When a Bi-on-Ti substitution (Bi$_\text{Ti}$) in Ba$_{3}$ScTi$_{2}$O$_{9}$ in P$\bar{3}$m1 (substituted fraction x = 1/4) is calculated with HSE06 hybrid DFT, the net spin moment of the cell is 0.999 μB and the largest spin moment on one atom is 0.221 μB.

We ran DFT-LDA on a Ge-on-Bi substitution (Ge$_\text{Bi}$) in BiAlO$_{3}$ in P4mm (substituted fraction x = 1/8) and found that its net spin moment of the cell is 1 μB and its largest spin moment on one atom is 0.455 μB.

When Mo substituting for Zn in ZnWO4 in P2/c (1 in 4) is calculated with GGA-PBEsol (remark: doubtful: the moment doesn't fit the electron count, so bands are partly filled on this k-mesh), the net spin moment of the cell is 2.463 μB and the largest spin moment on one atom is 1.348 μB.

When As substituting for Se (4-fold site) in CaY2Se4 in P2/m (1 in 16) is calculated with r2SCAN meta-GGA, the net spin moment of the cell is 1 μB and the largest spin moment on one atom is 0.508 μB.

We ran r2SCAN+rVV10 on a neutral Sr vacancy (V$_\text{Sr}$) in BaSr$_{2}$CrF$_{8}$ in P$\bar{1}$ (36-atom supercell) and found that its net spin moment of the cell is 10 μB and its largest spin moment on one atom is 3.241 μB.

We ran DFT-LDA on a Mn-on-Cu substitution (Mn$_\text{Cu}$) in Mg$_{4}$AuCu in I422 (substituted fraction x = 1/4) (remark: doubtful) and found that its net spin moment of the cell is 2.983 μB.

When a Cl-on-Se substitution (Cl$_\text{Se}$) in ScAgSe$_{2}$ in P$\bar{4}$2$_{1}$m (substituted fraction x = 1/16) is calculated with GGA-PBEsol (remark: doubtful: the moment doesn't fit the electron count, so bands are partly filled on this k-mesh), the net spin moment of the cell is 0.576 μB and the largest spin moment on one atom is 0.069 μB.

When a Ge-on-Ga substitution (Ge$_\text{Ga}$) in GaNbO$_{4}$ in I$\bar{4}$ (substituted fraction x = 1/4) is calculated with r2SCAN meta-GGA, the net spin moment of the cell is 1 μB and the largest spin moment on one atom is 0.273 μB.

When Pb substituting for In (site 2 of 5) in In5GaSe6 in P3m1 (1 in 20) is calculated with DFT-LDA (remark: doubtful: the moment doesn't fit the electron count, so bands are partly filled on this k-mesh), the net spin moment of the cell is 0.614 μB and the largest spin moment on one atom is 0.190 μB.

When a neutral Ba vacancy (V$_\text{Ba}$) (site 1 of 2) in Ba$_{3}$In$_{2}$WO$_{9}$ in P$\bar{3}$m1 (45-atom supercell) is calculated with r2SCAN+rVV10, the net spin moment of the cell is 2 μB and the largest spin moment on one atom is 0.299 μB.

We ran HSE06 hybrid DFT on a Cd-on-Cu substitution (Cd$_\text{Cu}$) in AgCu$_{2}$Cl$_{4}$ in P$\bar{4}$2m (substituted fraction x = 1/8) (remark: doubtful) and found that its net spin moment of the cell is 3 μB.

We ran GGA-PBEsol on a neutral Ba interstitial (Ba$_\text{i}$) in Ba$_{3}$Cr$_{2}$S$_{6}$ in R$\bar{3}$c (44-atom supercell) (remark: not the ground state; doubtful: the moment doesn't fit the electron count, so bands are partly filled on this k-mesh) and found that its net spin moment of the cell is 24.5 μB and its largest spin moment on one atom is 3.185 μB.

We ran HISS on a neutral F interstitial in Ca6FeN5 in P63/mcm (24-atom cell) and found that its net spin moment of the cell is 5 μB and its largest spin moment on one atom is 2.483 μB.

We ran GAM on Sn substituting for Cr in Cr2Si2O7 in C2/m (1 in 6) (remark: not the ground state) and found that its net spin moment of the cell is 14 μB and its largest spin moment on one atom is 2.991 μB.

When a neutral K vacancy in rock-salt KCl in Fm-3m (32-atom cell) is calculated with HSE06 hybrid DFT, the net spin moment of the cell is 1 μB and the largest spin moment on one atom is 0.141 μB.

We ran HSE06 hybrid DFT on a N-on-C substitution (N$_\text{C}$) (site 6 of 7) in Ti$_{2}$Si$_{5}$C$_{7}$ in R3m (3.57% N doping) (remark: doubtful) and found that its net spin moment of the cell is 1 μB.

We ran GGA-PBEsol on a vanadium-on-Hf substitution (site 1 of 2) in Pb$_{3}$Hf$_{2}$TiO$_{9}$ in P3m1 (substituted fraction x = 1/4) and found that its net spin moment of the cell is 1 μB and its largest spin moment on one atom is 0.886 μB.

We ran vdW-DF2 on a Rh-on-Si substitution (Rh$_\text{Si}$) in beta-Lu$_{2}$Si$_{2}$O$_{7}$ (16.7% Rh doping) and found that its net spin moment of the cell is 1 μB and its largest spin moment on one atom is 0.549 μB.

We ran GGA-PBEsol on neutral interstitial F (F$_\text{i}$) in zincblende BN (54-atom supercell) and found that its net spin moment of the cell is 1 μB and its largest spin moment on one atom is 0.502 μB.

We ran TASK on a Mg-on-Nb substitution (Mg$_\text{Nb}$) in Ba$_{3}$SrNb$_{2}$O$_{9}$ in P$\bar{3}$m1 (substituted fraction x = 1/4) and found that its net spin moment of the cell is 3.01 μB and its largest spin moment on one atom is 0.876 μB.

When a Co-on-Fe substitution (Co$_\text{Fe}$) in Fe$_{2}$TiO$_{5}$ in C2/c (substituted fraction x = 1/8) is calculated with r2SCAN+rVV10, the net spin moment of the cell is 1 μB and the largest spin moment on one atom is 3.852 μB.

We ran GGA-PBEsol on a neutral Sc vacancy (V$_\text{Sc}$) in Sc$_{3}$MnAl$_{3}$Si$_{2}$ in P31m (27-atom supercell) (remark: not the ground state; doubtful) and found that its net spin moment of the cell is 5.717 μB.

We ran r2SCAN meta-GGA on a Mn-on-Cd substitution (Mn$_\text{Cd}$) in chalcopyrite CdSiAs$_{2}$ in I$\bar{4}$2d (substituted fraction x = 1/8) and found that its net spin moment of the cell is 5 μB and its largest spin moment on one atom is 4.374 μB.

We ran rMS-RPBEl on Pb substituting for Ga (site 2 of 2) in GaAlB2N4 in P3m1 (25% Pb) (remark: doubtful) and found that its net spin moment of the cell is 0.412 μB and its largest spin moment on one atom is 0.115 μB.